{"compound": "mercury zinc telluride HgZn₅Te₆", "space_group": "R3, No. 146", "system": "substitutional Sb on the Te site (Sb_Te) (site 2 of 4), 1 of 12 replaced", "method": "HSE", "calculated ε(lowest unoccupied) − ε(highest occupied) [eV]": 0.000}
{"compound": "tetragonal SrMoO₄", "system": "substitutional vanadium on the Sr site, 1 of 8 replaced", "method": "BEEF-vdW", "calculated ε(lowest unoccupied) − ε(highest occupied) [eV]": 0.931}
{"compound": "Si₄CGe₃", "space_group": "Pmm2, No. 25", "method": "r2SCAN+D3(BJ)", "calculated ε(lowest unoccupied) − ε(highest occupied) [eV]": 0.000}
{"compound": "Ca4Al6O13", "space_group": "I-43m", "system": "Mo substituting for Ca, 1 in 8", "method": "DD-RSH-CAM", "calculated ε(lowest unoccupied) − ε(highest occupied) [eV]": 3.564, "total magnetization of the cell [Bohr magnetons]": 2, "maximum local spin moment [Bohr magnetons]": 1.457}